Crystal  Case  Method  Strongest force attracting the GeH species back towards the surface [eV/Å]  GeH displacement along the outward normal at peak force [angstrom]  GeH desorption angle, measured from the normal as it comes clear [°]  Translational kinetic energy of GeH parallel to the surface at the moment of escape [eV]  Internal kinetic energy of GeH at the moment of escape [eV]  Instantaneous kinetic energy of the substrate atoms as the GeH breaks clear [eV]
Ge(100)(2×1) with every dimer capped by SH on one atom and H on the other, the SH groups all on the same side of the row  recoil ejection of GeH from the surface, 7.901 eV center-of-mass recoil of GeH along the outward normal, with its Ge atom 2.34 Å below the highest atom and 3 Ge-Ge bonds to the substrate, cell area 1.28 nm², T = 0 K, one trajectory  r2SCAN molecular dynamics  4.01  1.08  39  0.38  0.33  0.60